First-principles data

monoclinic OsMnCa2O6 (P2_1/c, No. 14) by PBE -> crystal density 6.18 g/cm3, E_coh per atom 5.53 eV atom⁻¹, DOS(E_F) 0.17 per eV per atom